Calculated properties

We ran DFT-HSE06 on K2GeClBr3 [No. 71] (on the lattice of Rb2GeClBr3) and found that its mean distance to the nearest neighbour is 2.932 Å and its mean distance from the K site to its 9 nearest neighbours is 3.689 Å.
We ran DFT-HSE06 on AlNaAsH [No. 186] (on the lattice of NaAlPH) and found that its calculated band gap is 2.64 eV.
We ran LAK on Ti3TaNb2W3Al3 [Imm2] (remark: doubtful: it includes the strain energy of another functional's geometry) and found that its energy of mixing from TiNbWAl and TiTaWAl in the F-43m structure is -0.223 meV/atom.
We ran DFT-PBEsol on AlB2As3 [No. 119] (at 5 GPa) and found that its calculated smallest direct gap is 0.495 eV.